DFT results

Task: estimate the r²SCAN+U+rVV10 result for the (100) surface of Cs3CoCl5 (I4/mcm) (ending in Cs over 2 Cl, from the bulk band edges).
Answer: electron affinity (EA) 2.49 eV

Task: estimate the r2SCAN result for a neutral Au monovacancy in Sr₂Au₃Ga₅ (Ibam) (under Au-rich growth conditions, 4a site at x = 0, y = 0, z = 0.25).
Answer: formation energy E_f 1.26 eV

Task: estimate the r²SCAN with HSE06 band edges result for a Cd monovacancy in Cd₂BeO₃ (Cmc2₁) (Δμ at the growth limit of lowest defect ΔHf).
Answer: formation energy (EF = Eg/2) 2.96 eV

Task: estimate the r2SCAN result for a disordered solid solution of (BaₓSr₁₋ₓ)₂CuO₃ (x = 0.9) (Immm).
Answer: volume per atom 16.8 A^3/atom

Task: estimate the r2SCAN result for a neutral Al monovacancy in YAl₇N₈ (Cm) (under Al-rich growth conditions, 2a site at x = 0.51, y = 0, z = 0.02).
Answer: formation energy E_f 7.39 eV

Task: estimate the DD-RSH-CAM result for a Zn monovacancy in KZn₂(BO₃)Cl₂ (R32) (remark: further charges may be stable).
Answer: (0/-2) defect level above the top of the valence band 4.34 eV and (0/-2) defect level below the bottom of the conduction band 4.34 eV

Q: What does r2SCAN give for a neutral Cd vacancy in MgCd2O3 (Cmc21) (Cd-rich)?
A: The formation energy E_f is 5.75 eV.

Q: What does r²SCAN with HSE06 band edges give for an As monovacancy in CdSiAsP (I2₁2₁2₁) (remark: further charges may be stable)?
A: The no. of unpaired e⁻ (charge +3) is 0.00, the no. of unpaired e⁻ (charge +1) is 0.00, the no. of unpaired e⁻ (charge 0) is 1 and the no. of unpaired e⁻ (charge -1) is 0.00.

Task: estimate the HSE06 result for interstitial H in LaBi3Te6 (P21/m).
Answer: (+1/-1) defect level above the top of the valence band 0.77 eV and (+1/-1) defect level below the bottom of the conduction band 0.36 eV

Task: estimate the r2SCAN result for a (010)-oriented surface of TlFe₂Se₂ (Cmcm) (Tl termination above Se).
Answer: m_loc of the uppermost Fe sites 3.04 Bohr magnetons

Task: estimate the r²SCAN with HSE06 band edges result for a Si interstitial in X1-yttrium monosilicate (remark: further charges may be stable).
Answer: PL FWHM (300 K, hole capture, initial charge -2) 0.64 eV

Task: estimate the r2SCAN result for a self-trapped electron polaron in BaGa₄O₇ (Pmn2₁) (remark: no self-trapped carrier was found).
Answer: self-trapping energy 0.00 eV

Q: What does r²SCAN+rVV10 with HSE06 band edges give for a Cl monovacancy in GaTeCl (Pnnm) (Δμ at the growth limit of lowest defect ΔHf)?
A: The formation energy (EF = Eg/2) is 1.21 eV.

Q: What does r²SCAN+U give for the (110) surface of inverse trirutile Cr2WO6 (P42/mnm) (ending in 3 O over Cr4W2O6)?
A: The surface energy γ is 1.38 J m⁻².

Task: estimate the r²SCAN+rVV10 with HSE06 band edges result for a Se monovacancy in Cu₂HgGeTe₂Se₂ (C2) (Δμ at the growth limit of lowest defect ΔHf).
Answer: formation energy (EF = Eg/2) 1.13 eV

Q: What does r2SCAN give for a neutral Pd vacancy in YMgPd (P-62m) (site 1a at 0 0 0, Pd-rich)?
A: The unrelaxed defect formation energy is 2.34 eV and the total moment difference (final − initial) is 0.0 Bohr magnetons.